Rh (space group Fm-3m), under a constant hydrostatic pressure of 4 GPa, in tension along [100], other stresses relaxed, stress and strain counted from the hydrostatic state by DFT (r2SCAN) (remark: run without spin, though a magnetic state lies lower at the highest stress; past the first instability in r2SCAN) => shortest Rh-Rh distance (among the unstrained crystal's neighbours, at the highest stress) 2.5 Å, longest Rh-Rh distance (among the unstrained crystal's neighbours, at the highest stress) 3.07 Å